Simulation summary

MgZn4S3Te2 in R3m by r²SCAN -> atomic volume 23.8 Å³/atom